Computed values

compound; space group; theory; remark; ΔE_mix vs. Pm W3MoS4Se4 and Pm W3MoS4Te4 [meV per atom]
ordered W0.75Mo0.25STe0.75Se0.25; Pm, monoclinic; LDA; doubtful: it includes the strain energy of another functional's geometry; -8.069